DFT results

[SCAN+rVV10] tetragonal MgHf2Zr(110) surface (P4mm), film thickness 6.6 Å: workfunction = 3.78 eV
[HSEsol+SOC] Ti6Bi2P (P-62m), (10-10) surface, 12.5 Å film: workfunction = 4.01 eV
[HSE06] SrPdAl3 (I4mm), (100) surface, 10.8 Å film: workfunction = 3.76 eV
[HSE06] Pt2AuZn6 (C2/m), (100) surface, 8.1 Å film: workfunction = 4.37 eV
[PBEsol] orthorhombic Sc3FeC4(010) surface (Immm), film thickness 4.3 Å: workfunction = 3.57 eV
[HISS] monoclinic Lu5Ir2(001) surface (C2/c), film thickness 7.0 Å: workfunction = 3.19 eV
[r2SCAN] orthorhombic RuFeIr4(110) surface (Pmmm), film thickness 4.4 Å: workfunction = 5.32 eV
[PBEsol] tetragonal AgAl(100) surface (P4/nmm), film thickness 5.7 Å: workfunction = 4.25 eV
[PBEsol] hexagonal Ca6Pd2Ge(10-10) surface (P-62m), film thickness 6.7 Å: workfunction = 2.59 eV
[optB88-vdW] orthorhombic NbWMo2(100) surface (Immm), film thickness 11.1 Å: workfunction = 4.08 eV
[LDA] tetragonal CaCo2As2(100) surface (P4/nmm), film thickness 8.1 Å: workfunction = 3.95 eV
[r2SCAN+rVV10] cubic MgZrCo2(110) surface (Fm-3m), film thickness 8.6 Å: workfunction = 4.17 eV